DFT results

gaseous MnO2F⁺ (quartet, rearranged, cation of: fluorodioxomanganese) was studied in ωB97X-D3(BJ), where its highest Hirshfeld spin population on one O atom equals -0.90 and its Hirshfeld spin population on the F atom equals 0.19.

gaseous SbO2Br⁺ (doublet, cation of: bromodioxoantimony) was studied in ωB97X-D3(BJ), where its highest Hirshfeld spin population on one O atom equals 0.96 and its Hirshfeld spin population on the Br atom equals 0.02.

gaseous ReO3H⁺ (doublet, rearranged, cation of: hydridotrioxorhenium) was studied in ωB97X-D3(BJ), where its highest Hirshfeld spin population on one O atom equals 0.04 and its Hirshfeld spin population on the H atom equals 0.00.

Within ωB97X-D3(BJ), gaseous IrO2F⁺ (doublet, cation of: fluorodioxoiridium) is found to have a highest Hirshfeld spin population on one O atom of 0.41 and a Hirshfeld spin population on the F atom of 0.13.

gaseous OsO3F2⁻ (doublet, anion of: difluorotrioxoosmium) was studied in ωB97X-D3(BJ), where its highest Hirshfeld spin population on one O atom equals 0.32 and its Hirshfeld spin population on each F atom equals 0.01.

gaseous VO2F⁺ (doublet, cation of: fluorodioxovanadium) was studied in ωB97X-D3(BJ), where its highest Hirshfeld spin population on one O atom equals 0.92 and its Hirshfeld spin population on the F atom equals -0.01.

Within ωB97X-D3(BJ), gaseous ReO3(NH2)⁻ (doublet, anion of: amidotrioxorhenium) is found to have a highest Hirshfeld spin population on one O atom of 0.30 and a Hirshfeld spin population on the amido ligand of 0.06.